First-principles data

crystal & space group & system & functional & result \\
\hline
Na2Ca3Ta2O9 & R32 & - & HSE & calculated band gap 5.23 eV \\
cesium tin iodide Cs4Sn3I12 & Im-3m, No. 229 & - & r²SCAN+rVV10 & volume 45.0 Å³ per atom \\
vacancy-ordered double perovskite Cs2SnBr6 & - & - & DD-r²SCANH with spin-orbit coupling & excess of the least direct gap over the band gap by DD-r2SCANH 0.00 eV \\
Cs2LiCo(CN)6 & Fm-3m, No. 225 & spin-unpolarized & r²SCAN+rVV10 & density 2.90 g/cm³; cohesive energy 5.47 eV/atom \\